compound & method & remark & result \\
\hline
monolayer arsenene on Sb(01-12) & r2SCAN+rVV10 with HSE06 band edges & this method failed a lab check: a barrier's change between two contacts, against spectra & Schottky barrier height for electrons 0.699 eV; Schottky barrier height for holes 1.41 eV \\
SiH on Sb2Te2Se & r2SCAN+rVV10 & - & interlayer binding energy 8.76 meV Å⁻²; interface spacing 2.89 Å; dipole-induced potential step at the interface -0.0241 eV \\